Calculated properties

[DFT (PBEsol)] MnCd2Zn5O8 (P3m1): cell volume per atom = 13 Å3/atom
[PET-OMat-S+D3(BJ) (machine-learned potential)] Cd₄PTe₂Br (Pmm2, orthorhombic): cell volume per atom = 32 Å3/atom
[DFT (PBEsol)] HfSnO₄ (Cmmm, orthorhombic), -2.4% uniaxial strain along [001]: cell volume per atom = 12 Å3/atom
[EAM (force field)] WMo₃ (C2/m, monoclinic), R-3m order: cell volume per atom = 16 Å3/atom